First-principles data

amorphous Al₂O₃ with 7.2 OH groups/nm², F atom (bonded to C) of intact adsorbed CH2F2, adsorption density 0.90 nm⁻² by r²SCAN ΔSCF on r²SCAN+rVV10 geometries (remark: not checked against measurements; one small patch, and a learned potential made the glass; the surface is metastable, as it has a lower form) -> F 1s binding energy shift relative to F bonded to C in gas-phase CH₂F₂ -0.09 eV, initial-state component of the F 1s binding energy shift with respect to F bound to C in gaseous CH₂F₂ 0.92 eV, screening contribution to the F 1s binding energy shift with respect to F bound to C in gaseous CH₂F₂ -1.01 eV
ZnInGaO₄ in R3m, calcium-on-indium substitution, orientationally averaged, ordered configuration, 1×10²⁰ cm⁻³ defects in the -1 charge state, without scattering by free carriers by PBEsol (partly with r²SCAN force constants) + T-matrix and Boltzmann transport (remark: the same calculation in r2SCAN missed its lab check on dopants that give free carriers; the defect's scattering is probably a little low; the real, disordered material conducts heat much less well) -> phonon thermal conductivity at 200 K 36.2 W/m·K, phonon thermal conductivity at 400 K 15.3 W/m·K, phonon thermal conductivity at 600 K 9.66 W/m·K
amorphous HfO₂ with 6.7 OH groups/nm², surface O atom (bonded to Hf, and to Hf of the adsorbate; level with the adsorbate-free surface's top heavy atom) beside the adsorbed product of the step O-H* + Hf(NMe2)4 → O-Hf(NMe2)3* + HNMe2, adsorption density 0.84 nm⁻² by HSE06 ΔSCF on r²SCAN+rVV10 geometries (remark: its lab check passed, but had no case like this; one small patch, and a learned potential made the glass; the product may have lower forms) -> O 1s BE (vs. E_vac of the adsorbate-free surface, one-point calibration to experiment) 534.45 eV, O 1s binding energy shift relative to the substrate peak 0.10 eV
the reaction CH3NCH2O* + O* → CH3NCHO* + OH* on Cu(111) by rev-vdW-DF2 -> C–H distance in the transition state, breaking bond 1.23 Å, forming H-O bond distance at the TS 1.51 Å, ν_imag of the transition state (magnitude, slab frozen) 946 cm-1, total net Bader charge of the adsorbed species in the TS geometry -1.52 e, ZPE correction to E_a,fwd -0.14 eV
amorphous SiO₂ with 4.1 OH/nm², reaction MoF6 → MoF5* + F* at a full inhibitor layer of trimethoxy(propyl)silane (bound by Si(nPr)(OMe)3 + H* → SiC5H13O2* + CH4O; 2.8 per nm²), less one molecule per cell,, surface cell area 1.45 nm², p = 10 Pa by transition-state theory on optB88-vdW//r²SCAN+rVV10 (remark: not checked against measurements; a product has no bond to the surface, and might desorb; an unconfirmed saddle; one patch of a glass that a learned potential made; the product can fall back, so it assumes a further step that takes 1 s; the slab has a lower form; with estimated vibrations) -> base-10 logarithm of the per-site net rate in s⁻¹ at 250 °C, assuming no competing reactions -2.3, base-10 logarithm of the per-site net rate in s⁻¹ at 400 °C, assuming no competing reactions -3.1, base-10 logarithm of the per-site net rate in s⁻¹ at 550 °C, assuming no competing reactions -5.0
surface reaction Ru(TMM)(CO)(ads) → Ru(CO)(ads) + TMM(ads) on Ru(101̄5), tmm: trimethylenemethane by optB88-vdW//rev-vdW-DF2 (remark: the same calculation in rev-vdW-DF2 missed its lab check) -> activation barrier relative to the adsorbed reactant 0.78 eV
alpha-quartz GeO₂, silicon-on-germanium substitution, charge 0, atom: O with 1 Si at 1.63 Å and 1 Ge at 1.74 Å, 1.6 Å from the defect by r²SCAN ΔSCF (remark: such values missed their lab check) -> O 1s core-electron binding energy shift (ΔCEBE) relative to the pristine lattice 0.14 eV, initial-state O 1s binding-energy shift with respect to the pristine crystal -0.25 eV, final-state term of the O 1s CLS (referenced to the defect-free bulk) 0.39 eV
NH₂/NH-terminated amorphous Si₃N₄ (4.3 NH₂/nm², 4.3 NH/nm²), reaction Ru(tmm)(CO)3 → Ru(tmm)(CO)2* + CO (Ru(tmm)(CO)3 = tricarbonyl(trimethylenemethane)ruthenium) at a full inhibitor layer of 2,2,6,6-tetramethyl-3,5-heptanedione (enol) (bound by Hthd + NH2* → C11H19O2* + NH3; 1.7 per nm²), less one molecule per cell,, surface cell area 1.16 nm², p = 10 Pa by transition-state theory on optB88-vdW//r²SCAN+rVV10 (remark: not checked against measurements; its edge-sharing tetrahedra may be unusually reactive; one patch of a glass that a learned potential made; the reference layer relaxed to a lower form; the slab has a lower form; with estimated vibrations) -> base-10 logarithm of the per-site net rate in s⁻¹ at 150 °C, assuming no competing reactions -10.8, base-10 logarithm of the per-site net rate in s⁻¹ at 250 °C, assuming no competing reactions -8.8, base-10 logarithm of the per-site net rate in s⁻¹ at 350 °C, assuming no competing reactions -7.4
Ti2N in P42/mnm, Co migration by the vacancy mechanism, on Ti's site, paired with a vacancy of Ti by PBEsol on r²SCAN geometries (remark: the same calculation in r2SCAN missed its lab check) -> E_a for diffusion at constant c_v 1.80 eV
c-[CCHCH(O)CHCH]* + O* → c-[CCCH(O)CHCH]* + OH* on Mo(321) by harmonic transition-state theory on r²SCAN+rVV10//rev-vdW-DF2 (remark: the same calculation in rev-vdW-DF2 missed its lab check on barriers) -> log10 of the forward rate constant in s⁻¹ at 200 °C, per site at unit coverages -2.9, log10 of the forward rate constant in s⁻¹ at 300 °C, per site at unit coverages 0.0, log10 of the forward rate constant in s⁻¹ at 400 °C, per site at unit coverages 2.0, log10(k_rev/s⁻¹) at 300 °C, per site at unit coverages -1.2
ZnO (P63mc) with Mg on 1.39% of the Zn sites (5.9×10²⁰ cm⁻³), periodic array of neutral dopants, at the undoped r2SCAN lattice, no spin-orbit coupling by TASK on r²SCAN geometries (remark: not checked against measurements) -> host-band free-carrier density normalised to the dopant density 0.00
YAu₂Si₂ in I4/mmm by HSE06 (remark: not checked against measurements) -> areal ballistic conductance for transport normal to the (001) plane 0.410 ×10¹⁵ S/m², areal ballistic conductance for transport normal to the (100) plane 0.406 ×10¹⁵ S/m², areal ballistic conductance for transport normal to the (110) plane 0.396 ×10¹⁵ S/m², areal ballistic conductance for transport normal to the (101) plane 0.416 ×10¹⁵ S/m², areal ballistic conductance for transport normal to the (111) plane 0.404 ×10¹⁵ S/m², mean ballistic G/A, averaged over all planes 0.416 ×10¹⁵ S/m²
SiCl₄ adsorbed on Si(111) with monolayer OH termination of the top Si atoms, associative (non-dissociative) adsorption at 0.87 nm⁻² by r²SCAN+rVV10 (remark: an idealized termination) -> shortest O-H···Cl hydrogen bond length, from surface H to acceptor Cl 2.54 Å, largest Δd(Si-Cl) on adsorption 0.005 Å
S-doped GaAs (F-43m, 6.9×10²⁰ cm⁻³, 3.12% of As sites substituted), periodic neutral impurities, r2SCAN lattice of the undoped host, spin-orbit coupling neglected by TASK on r²SCAN geometries (remark: not checked against measurements) -> rms electron–impurity matrix element times supercell volume at momentum transfer 0.96 Å⁻¹, 0.42 eV from the band edge 100 eV Å³
a-In-Ga-Zn-O (In:Ga:Zn = 10:1:1) containing an F_i defect, Q = -1, fluoride ion, CN = 2, r(In–F) = 2.07/2.21 Å by r2SCAN (remark: a learned potential made the glass) -> highest harmonic frequency from a partial Hessian of the defect atoms only 399 cm-1, net atomic charge of that F from Bader analysis -0.78 e
monoclinic (P21/c) Hf0.75Zr0.25O2 with uncompensated vacancies on 6.25% of the O sites, stress-free, one quasi-random Hf24Zr8O60 cell by r²SCAN+rVV10 (remark: not checked against measurements) -> shortest pseudocubic lattice parameter 5.080 Å, b_pc (a_pc ≤ b_pc ≤ c_pc) 5.201 Å, longest pseudocubic lattice constant 5.224 Å
O-vacancy defect near the SiO₂–4H-SiC(112̄0) interface, within a-SiO₂, 2.2 Å beyond interface 2, first shell of 2 Si by TASK (remark: one site in one model; one charge is only metastable; not converged with the cell's size; the same calculation in HSE06 missed its lab check) -> ε(+2/0) − E_VBM, 4H-SiC -0.80 eV
a-InGaZnO (In:Ga:Zn = 4:1:1), In atom (bonded to 5 O and 1 H; to 5 O without the defect; 2.40 Å from the defect) at interstitial H (charge -1; as H on metal; nearest metals In at 1.8 Å, In at 2.0 Å, In at 2.4 Å, In at 3.2 Å and In at 3.6 Å) by r2SCAN (remark: such values missed their lab check, which had only other elements; a learned potential made the glass; the structure isn't a minimum in HSE06; usually not the lowest form at this charge; includes a lasting rearrangement of the glass) -> ¹¹⁵In quadrupole coupling C_Q (eQV_zz/h) -236 MHz, electric field gradient asymmetry parameter 0.43
Cl on O's site in amorphous In-Zn oxide (In:Zn = 2:1), Fermi level at the conduction band minimum, against ½Cl2 and ½O2 by r2SCAN (remark: a learned potential made the glass; not checked against measurements; the sites that gave a value needn't be typical; some sites trap no further electrons; some of its traps are shallow in r2SCAN, and may ionise in a larger cell) -> site-to-site variation (standard deviation) of ΔH_f for the defect with charge -1 0.72 eV
gaseous GeO, name: germanium monoxide by binary-encounter-Bethe (BEB) theory on Hartree-Fock orbitals with an ωB97M-V threshold (remark: not checked against measurements) -> electron energy at the ionization cross section maximum 74 eV
amorphous In-Ga oxide (In:Ga = 3:1), In atom (bonded to 5 O; to 6 O without the defect; 2.51 Å from the defect) at an O vacancy (charge +2; the missing O was bonded to 2 In and 2 Ga; nearest metals In at 2.2 Å, Ga at 2.4 Å, In at 2.5 Å, Ga at 2.6 Å and Ga at 3.4 Å) by r2SCAN (remark: not checked against measurements; a learned potential made the glass; includes a lasting rearrangement of the glass; without the cell's charged background, about 0.2 eV higher per unit of positive charge; with the core hole its sign may differ) -> initial-state In 1s core-level shift (CLS) from the mean In binding energy in the defect-free film -0.01 eV, In 1s BE shift (initial state only, same atom, defective minus pristine) -0.05 eV
polar orthorhombic (Pca21) HfO2 with Y on 3.12% of the cation sites and Nb on 3.12% of the cation sites, stress-free, one quasi-random Hf30YNbO64 cell by HSE06 (remark: not checked against measurements) -> mean optical dielectric constant 4.45
the gas-phase dissociative electron attachment e⁻ + FCN → CF⁻ + N, parent molecule: cyanogen fluoride by CCSD(T)//ωB97X-D3(BJ) (remark: not checked against measurements) -> thermochemical threshold at 0 K 6.72 eV
4H-SiC, defect pair of a silicon-site vacancy and a nitrogen-on-carbon substitution, 4H polytype, charge 0, spin 3/2, on the hexagonal site of C and the quasi-cubic site of Si, about Cs symmetry, nucleus: Si with 4 C at 1.84 to 1.89 Å, 1.84 Å from the atom with the most spin, mean of 3 alike by r²SCAN on HSE06 geometries (remark: a state with opposed spins is lower; not HSE06's ground state) -> site spin magnetisation (Voronoi-cell integration) 0.006 electrons